Computed values

According to rVV10, a 2D sheet of titanium gallium chloride (TiGaCl6) [R3] (layer count 1) has an average nearest-neighbor distance of 2.420 Å, a vertical height h between the lowest and highest atoms of 2.754 Å and an a-axis lattice constant of 6.221 Å. According to PBE, the (11-20) facet of Ge2Si3C3Sn2 [R3m] (film thickness 3.6 Å) has an average nearest-neighbor distance of 1.999 Å, an extent of the slab's atomic coordinates along the surface normal of 3.004 Å and a shortest interatomic distance of 1.797 Å.